Computed values

Cd2MnTe3 [P3m1] | derived from the RPA on the spins' coupling (on r²SCAN+U's orbitals) | energy gain of the best antiparallel spin arrangement over parallel alignment in the random phase approximation: 14 meV per magnetic atom
Mg3NiO4 [Pm-3m] | derived from the RPA on the spins' coupling (on r²SCAN+U's orbitals) | energy gain of the best antiparallel spin arrangement over parallel alignment in the random phase approximation: 135 meV per magnetic atom
Li4Fe3GaO8 [P-4m2] | derived from the RPA on the spins' coupling (on r²SCAN+U's orbitals) | energy gain of the best antiparallel spin arrangement over parallel alignment in the random phase approximation: 146 meV per magnetic atom
BaEr2NiO5 [Immm] | derived from the RPA on the spins' coupling (on r²SCAN+U's orbitals) | energy gain of the best antiparallel spin arrangement over parallel alignment in the random phase approximation: 59 meV per magnetic atom
CrCl₂F [Immm, No. 71] | derived from the RPA on the spins' coupling (on r²SCAN+U's orbitals) | energy gain of the best antiparallel spin arrangement over parallel alignment in the random phase approximation: 20 meV per magnetic atom
NaV₂O₄ [C2/c, No. 15] | derived from the RPA on the spins' coupling (on r²SCAN+U's orbitals) (remark: too small to rank the orders) | energy gain of the best antiparallel spin arrangement over parallel alignment in the random phase approximation: 0.2 meV per magnetic atom
FeTe₃O₇Cl [P2₁/c, No. 14] | derived from the RPA on the spins' coupling (on r²SCAN+U's orbitals) | energy gain of the best antiparallel spin arrangement over parallel alignment in the random phase approximation: 19 meV per magnetic atom
Cu₂Mg(PO₄)₂ [P1, No. 1] | derived from the RPA on the spins' coupling (on r²SCAN+U's orbitals) | energy gain of the best antiparallel spin arrangement over parallel alignment in the random phase approximation: 2.4 meV per magnetic atom
ScWO₄ [P2/c, No. 13] | derived from the RPA on the spins' coupling (on r²SCAN+U's orbitals) | energy gain of the best antiparallel spin arrangement over parallel alignment in the random phase approximation: 21 meV per magnetic atom
LiV₄O₅F₇ [P1, No. 1] | derived from the RPA on the spins' coupling (on r²SCAN+U's orbitals) (remark: too small to rank the orders) | energy gain of the best antiparallel spin arrangement over parallel alignment in the random phase approximation: 1 meV per magnetic atom
Cs2V5O13 [I4mm] | derived from the RPA on the spins' coupling (on r²SCAN+U's orbitals) (remark: too small to rank the orders) | energy gain of the best antiparallel spin arrangement over parallel alignment in the random phase approximation: 4 meV per magnetic atom
trirutile-type Li₂MoF₆ [P4₂/mnm, No. 136] | derived from the RPA on the spins' coupling (on r²SCAN+U's orbitals) (remark: too small to rank the orders) | energy gain of the best antiparallel spin arrangement over parallel alignment in the random phase approximation: 0.4 meV per magnetic atom
Ba2Ag2VF12 [P-1] | derived from the RPA on the spins' coupling (on r²SCAN+U's orbitals) | energy gain of the best antiparallel spin arrangement over parallel alignment in the random phase approximation: 10 meV per magnetic atom
NaCrSi₂O₆ [C2/c, No. 15] | derived from the RPA on the spins' coupling (on r²SCAN+U's orbitals) (remark: too small to rank the orders) | energy gain of the best antiparallel spin arrangement over parallel alignment in the random phase approximation: -0.1 meV per magnetic atom
CaIrF6 [R-3] | derived from the RPA on the spins' coupling (on r²SCAN+U's orbitals) (remark: too small to rank the orders) | energy gain of the best antiparallel spin arrangement over parallel alignment in the random phase approximation: 0.0 meV per magnetic atom
BaNd₂NiO₅ [Immm, No. 71] | derived from the RPA on the spins' coupling (on r²SCAN+U's orbitals) | energy gain of the best antiparallel spin arrangement over parallel alignment in the random phase approximation: 52 meV per magnetic atom